Calculations on Pb3Mg2GeV2O12 (space group I41/acd) (temperature: 300, mass of: Mg, mass: 65.4) with Boltzmann equation in r2SCAN+U, with Mg's mass set to 65.4 yield an interband tunnelling share of the lattice thermal conductivity at room temperature (Boltzmann equation, r²SCAN+U, modified mass for one element) of 63.60 %, a relative contribution of four-phonon processes to the scattering of heat-carrying modes at room temperature, from the r²SCAN+U Boltzmann transport equation with the atomic mass of one element modified of 20.6 %, a Λ50 at room temperature (phonon BTE, r2SCAN+U, mass of one element changed) of 1.7 nm, a r²SCAN+U phonon BTE thermal conductivity in the a direction at room temperature with a modified mass for one atomic species of 0.94 W/(m·K), a b-axis lattice thermal conductivity κl at room temperature from Boltzmann transport theory in r2SCAN+U, with one element assigned a different mass of 0.94 W/(m·K) and a r²SCAN+U Boltzmann transport lattice thermal conductivity κ_lat along c at room temperature with one element assigned a different mass of 0.88 W/(m·K).
With Boltzmann equation in r2SCAN+U, with Na's mass set to 39.1, we obtain for NaCuO (space group I4/mmm) (temperature: 300, mass of: Na, mass: 39.1) an interband tunnelling share of the lattice thermal conductivity at room temperature (Boltzmann equation, r²SCAN+U, modified mass for one element) of 5.00 %, a relative contribution of four-phonon processes to the scattering of heat-carrying modes at room temperature, from the r²SCAN+U Boltzmann transport equation with the atomic mass of one element modified of 10.0 %, a Λ50 at room temperature (phonon BTE, r2SCAN+U, mass of one element changed) of 20.7 nm, a r²SCAN+U phonon BTE thermal conductivity in the a direction at room temperature with a modified mass for one atomic species of 4.67 W/(m·K), a b-axis lattice thermal conductivity κl at room temperature from Boltzmann transport theory in r2SCAN+U, with one element assigned a different mass of 4.67 W/(m·K) and a r²SCAN+U Boltzmann transport lattice thermal conductivity κ_lat along c at room temperature with one element assigned a different mass of 4.27 W/(m·K).
Calculations on KCuO2 (space group Cmcm) (temperature: 300, mass of: K, mass: 12.0) with Boltzmann equation in r2SCAN+U, with K's mass set to 12 yield an interband tunnelling share of the lattice thermal conductivity at room temperature (Boltzmann equation, r²SCAN+U, modified mass for one element) of 3.38 %, a relative contribution of four-phonon processes to the scattering of heat-carrying modes at room temperature, from the r²SCAN+U Boltzmann transport equation with the atomic mass of one element modified of 15.0 %, a Λ50 at room temperature (phonon BTE, r2SCAN+U, mass of one element changed) of 16.0 nm, a r²SCAN+U phonon BTE thermal conductivity in the a direction at room temperature with a modified mass for one atomic species of 2.65 W/(m·K), a b-axis lattice thermal conductivity κl at room temperature from Boltzmann transport theory in r2SCAN+U, with one element assigned a different mass of 4.10 W/(m·K) and a r²SCAN+U Boltzmann transport lattice thermal conductivity κ_lat along c at room temperature with one element assigned a different mass of 17.29 W/(m·K).
Calculations on delafossite CuRhO2 (temperature: 300, mass of: O, mass: 40.0) with Boltzmann equation in r2SCAN+U, with O's mass set to 40 yield an interband tunnelling share of the lattice thermal conductivity at room temperature (Boltzmann equation, r²SCAN+U, modified mass for one element) of 0.19 %, a relative contribution of four-phonon processes to the scattering of heat-carrying modes at room temperature, from the r²SCAN+U Boltzmann transport equation with the atomic mass of one element modified of 20.8 %, a Λ50 at room temperature (phonon BTE, r2SCAN+U, mass of one element changed) of 55.3 nm, a r²SCAN+U phonon BTE thermal conductivity in the a direction at room temperature with a modified mass for one atomic species of 48.18 W/(m·K), a b-axis lattice thermal conductivity κl at room temperature from Boltzmann transport theory in r2SCAN+U, with one element assigned a different mass of 48.18 W/(m·K) and a r²SCAN+U Boltzmann transport lattice thermal conductivity κ_lat along c at room temperature with one element assigned a different mass of 42.68 W/(m·K).
Calculations on NaAgCu2O4 (space group C2/m) (temperature: 300, mass of: Ag, mass: 23.0) with Boltzmann equation in r2SCAN+U, with Ag's mass set to 23 yield an interband tunnelling share of the lattice thermal conductivity at room temperature (Boltzmann equation, r²SCAN+U, modified mass for one element) of 2.79 %, a relative contribution of four-phonon processes to the scattering of heat-carrying modes at room temperature, from the r²SCAN+U Boltzmann transport equation with the atomic mass of one element modified of 15.6 %, a Λ50 at room temperature (phonon BTE, r2SCAN+U, mass of one element changed) of 16.0 nm, a r²SCAN+U phonon BTE thermal conductivity in the a direction at room temperature with a modified mass for one atomic species of 2.72 W/(m·K), a b-axis lattice thermal conductivity κl at room temperature from Boltzmann transport theory in r2SCAN+U, with one element assigned a different mass of 31.91 W/(m·K) and a r²SCAN+U Boltzmann transport lattice thermal conductivity κ_lat along c at room temperature with one element assigned a different mass of 3.74 W/(m·K).
Calculations on delafossite AgCoO2 (space group R-3m) (temperature: 300, mass of: Ag, mass: 23.0) with Boltzmann equation in r2SCAN+U, with Ag's mass set to 23 yield an interband tunnelling share of the lattice thermal conductivity at room temperature (Boltzmann equation, r²SCAN+U, modified mass for one element) of 0.07 %, a relative contribution of four-phonon processes to the scattering of heat-carrying modes at room temperature, from the r²SCAN+U Boltzmann transport equation with the atomic mass of one element modified of 12.1 %, a Λ50 at room temperature (phonon BTE, r2SCAN+U, mass of one element changed) of 77.8 nm, a r²SCAN+U phonon BTE thermal conductivity in the a direction at room temperature with a modified mass for one atomic species of 112.63 W/(m·K), a b-axis lattice thermal conductivity κl at room temperature from Boltzmann transport theory in r2SCAN+U, with one element assigned a different mass of 112.63 W/(m·K) and a r²SCAN+U Boltzmann transport lattice thermal conductivity κ_lat along c at room temperature with one element assigned a different mass of 62.68 W/(m·K).
Calculations on 2H-CuScO2 (space group P63/mmc) (temperature: 300, mass of: Sc, mass: 88.9) with Boltzmann equation in r2SCAN+U, with Sc's mass set to 88.9 yield an interband tunnelling share of the lattice thermal conductivity at room temperature (Boltzmann equation, r²SCAN+U, modified mass for one element) of 0.49 %, a relative contribution of four-phonon processes to the scattering of heat-carrying modes at room temperature, from the r²SCAN+U Boltzmann transport equation with the atomic mass of one element modified of 12.5 %, a Λ50 at room temperature (phonon BTE, r2SCAN+U, mass of one element changed) of 180.7 nm, a r²SCAN+U phonon BTE thermal conductivity in the a direction at room temperature with a modified mass for one atomic species of 20.10 W/(m·K), a b-axis lattice thermal conductivity κl at room temperature from Boltzmann transport theory in r2SCAN+U, with one element assigned a different mass of 20.10 W/(m·K) and a r²SCAN+U Boltzmann transport lattice thermal conductivity κ_lat along c at room temperature with one element assigned a different mass of 33.98 W/(m·K).